Computed values

ZrNbCAs in P-3m1, (10-10) plane strained biaxially by +2.4%, remaining dimensions unchanged by r2SCAN → density of states within about 0.4 eV of the Fermi level 0.377 states/eV per atom, energy relative to the unstrained cell 23.93 meV/atom, mean in-plane stress, positive in tension 9.792 GPa